Within derived from AFQMC on cohesion (with the RPA's size correction), GaBAs₂ (I4̄2d, #122) is found to have an electron correlation contribution to the cohesive energy of 1.80 eV per atom. Within r²SCAN+rVV10, W₂S₅ (P1, #1) is found to have a volume per atom of 19 A^3/atom. Within r²SCAN+U, the (111) surface of Sr3Fe4O9 (Im-3) is found to have an ionization potential (IP) of 5.3 eV. olivine MnMgSiO₄ was studied in r²SCAN+U+rVV10, where its volume per atom equals 11 A^3/atom. ZnSi₂O₅ (C222₁, #20) was studied in DFT-r2SCAN, where its ρ equals 3.23 g cm⁻³, its formation energy ΔE_cp relative to the most competing phases equals 58 meV atom⁻¹ and its cohesive energy of the solid equals 5.76 eV per atom. Within r²SCAN+rVV10, TiNi₃Te₅ (P1̄, #2) is found to have a ρ of 7.22 g cm⁻³, a formation energy ΔE_cp relative to the most competing phases of 20 meV atom⁻¹, a cohesive energy of the solid of 3.98 eV per atom and a density of states at the Fermi level of 0.43 per eV per atom. Within r²SCAN+rVV10, NbGaSbO₅ (P2₁/c, #14) is found to have a ρ of 5.80 g cm⁻³, a formation energy ΔE_cp relative to the most competing phases of 137 meV atom⁻¹ and a cohesive energy of the solid of 5.50 eV per atom. Within DFT-r2SCAN, BiNiO2F (Cc) is found to have a B_0 of 90 GPa. Within DFT-r2SCAN, ZrHf₂FeN₅ (Cm, #8) is found to have a volume per atom of 12 A^3/atom. Within r²SCAN+U, MoV₂O₅ (C2/c, #15) is found to have a volume per atom of 11 A^3/atom. Within r²SCAN+rVV10, ZnHg₂O₃ (P2₁, #4) is found to have a ρ of 8.86 g cm⁻³, a formation energy ΔE_cp relative to the most competing phases of 154 meV atom⁻¹ and a cohesive energy of the solid of 2.65 eV per atom. Within DFT-r2SCAN, dolomite-type MgSnB₂O₆ is found to have a B_0 of 154 GPa.